{"formula": "hydroxylated monoclinic HfO2(-111), with 2.3 terminal OH, 2.3 bridging OH and 2.3 H2O per nm²", "case": "band of the bend of OH bonded to Hf (3 modes per cell), 1.3 nm² cell", "xc": "r²SCAN+rVV10", "remark": "not checked against measurements", "infrared intensity (per cell, field normal to the surface) [km/mol]": 36}
{"formula": "α-cristobalite SiO2(101) with 4.9 single silanols per nm²", "case": "band of the bend of OH bonded to Si (mixed with the motion of the slab's own bonds; the 2nd highest in wavenumber of 3 such; one mode per cell) at the reacting site before the step Hf-O-H* + HfCl4 → Hf-O-HfCl3* + HCl (earlier: HfCl4 binds at O-H and loses Cl as HCl, then H2O replaces the grafted group's Cl with OH, releasing HCl (three times)), 1.6 nm² cell", "xc": "r²SCAN+rVV10", "remark": "not checked against measurements", "infrared intensity (per cell, field normal to the surface) [km/mol]": 5.6}